DFT results

compound	space group	functional	mixing energy relative to Ge and Sn in the P63/mmc structure [meV atom⁻¹]
ordered Sn₀.₅Ge₀.₅	P6₃mc	PET-MAD-S 1.6 (machine-learned potential)	16.79